Calculated properties

| compound | space group | case | functional | result |
|---|---|---|---|---|
| SrAuAl2Ge | I4mm, no. 107 | - | DFT-LDA | density of states within about 0.2 eV of the Fermi level 0.258 states/eV per atom |
| MnRu4Pb3 | I4/mmm, no. 139 | under biaxial strain of +1.6% in the (001) plane | GGA-PBEsol | net magnetic moment 0.0 μB/atom |